Computed values

| crystal | system | method | remark | result |
|---|---|---|---|---|
| Ti(cyclo[CCHCHCHCHCH]) adsorbed on Si-terminated C54-TiSi2(111) | - | optB88-vdW//rev-vdW-DF2 | the same calculation in rev-vdW-DF2 missed its lab check | formation energy (against Ti(s), CH4(g) and H2(g)) 4.87 eV |
| pristine Ir(111) | O atom (bonded to 3 Ir of the surface) of reacted RuO4 (split into O3Ru (on Ir) and O (on Ir)), surface concentration Γ = 0.98 nm⁻² | RPBE ΔSCF on r2SCAN+rVV10 geometries | not checked against measurements; other products may be lower | core-level O 1s binding-energy shift (relative to O bonded to Ru in gaseous RuO4, after adding the adsorbate-free surface's work function) -3.50 eV |
| SiHF2* → SiHF* + F* on Mo(111) | - | optB88-vdW//rev-vdW-DF2 | not checked against measurements | reaction energy (each species adsorbed separately) -0.10 eV |
| a-InGaZnO4 cooled at a rate of 270 × 10¹² K/s | In atom (bonded to 5 O; 2.19 Å from the defect) at an O vacancy (charge +2; the missing O was bonded to 1 In, 2 Ga and 1 Zn; nearest metals Ga at 2.1 Å, In at 2.2 Å, Ga at 2.3 Å, Zn at 2.4 Å and Ga at 3.6 Å) | r2SCAN | not checked against measurements; a learned potential made the glass; without the cell's charged background, about 0.2 eV higher per unit of positive charge; with the core hole its sign may differ | initial-state In 1s binding-energy shift (relative to its element's mean in the defect-free film) 0.12 eV; initial-state In 1s binding-energy shift (relative to the same atom without the defect) 0.30 eV |